Pt3PbS4Se4 (P2/m, No. 10) by LDA => calculated E_gap 0.0 eV
Ni3Ga2Sb2 (C2/m), +3% uniaxial strain along [100] by PET-OMat-S (machine-learned potential) => average volume per atom 17 Å3/atom